- orthorhombic LuY2H4 (#71): DFT-r2SCAN density 5.77 g/cm³, signed distance to the hull of all other phases (positive above) 55 meV per atom, crystal binding energy relative to isolated atoms 3.76 eV per atom, N(EF) 0.28 per eV per atom